- TiV [P2₁/m]: r2SCAN+rVV10 highest magnetic moment on any atom 1.91 μB, μ_0M_s 0.00 T, spin polarization ratio at the Fermi energy (absolute value) 0.00 %
- Ti₈C₃N₂ (2 2 1) surface [C2/m]: the study of a molecule's splitting in DFT (r2SCAN, on a path from the gas that only a learned potential relaxed) (remark: on (221)) r2SCAN H₂(g) dissociative chemisorption barrier 0 eV
- Nd₄PdO₇ [P1̄]: the study of doping limits (r2SCAN, against HSE06's band edges) n-type doping limit below the conduction band minimum 0.50 eV, p-type doping limit above the VBM 0.79 eV
- RbSn3 [P63/mmc]: r2SCAN+rVV10 K_0 15 GPa
- Y₂NiAl₄Ge₂ (0 0 1) surface [I4/mmm], no spin: DFT-r2SCAN E_surf 1.1 J/m2
- BaMnO4 [Pnma], (210) surface: DFT-r2SCAN work function φ 5.6 eV
- Nb₃Mo [P4/mmm]: DFT-r2SCAN ΔH_f -0.1 eV atom⁻¹
- Ca₂AuGa₇ (1 1 2) surface [P4mm]: DFT-r2SCAN (remark: on the Ga side of (112), next to Ga) r²SCAN barrier height ΔE‡ for dissociating adsorbed H₂ 0.87 eV, r2SCAN H₂(g) dissociative chemisorption barrier 0.761 eV, DFT-r2SCAN transition-state energy for bond cleavage in H₂ 0.76 eV